First-principles data

TaN (tantalum nitride) [P-62m, No. 189], Br bound to the Ta vacancy, lowest-energy Ta site, Br coordinated by 6 N and 1 Ta; PBEsol on rescaled r2SCAN geometries (remark: not checked against measurements; the small cell strains the interstitial, raising its energy; includes the vacancy's move to another kind of site); E_b of interstitial Br to the vacancy (no ZPE, E_b > 0 for attraction): 5.27 eV; trapping energy of interstitial bromine at the vacancy (positive if trapping is favourable, including r2SCAN zero-point energy): 5.29 eV